When Ruddlesden-Popper Sr<sub>2</sub>ZrO<sub>4</sub> [#139] (-2.4% strain along [001], no Poisson relaxation) is calculated with WC (remark: doubtful), the conduction-band effective mass is 0.50 m₀. When zinc scandium aluminum oxide (Zn<sub>2</sub>ScAl<sub>3</sub>O<sub>8</sub>) [#8] (in the unit cell of Zn<sub>2</sub>GaAl<sub>3</sub>O<sub>8</sub>) is calculated with DFT-LDA, the conduction-band effective mass is 0.36 m₀.